Nb2CoRh [C2/m] was studied in DFT-HSE06 (remark: doubtful: it includes the strain energy of another functional's geometry), where its enthalpy of mixing ΔH_mix from the Pmma end members NbRh and NbCo equals 31.35 meV per atom.